* CHCHCCH2O/Ru(10-11): rev-vdW-DF2 smallest bond length between C of the adsorbate and Ru of the surface 2.04 Å, smallest bond length between O of the adsorbate and Ru of the surface 2.07 Å, length of the longest C-H bond within the adsorbed species 1.11 Å, d_max(C-C) within the adsorbate 1.51 Å, carbon–oxygen bond length in the adsorbate 1.44 Å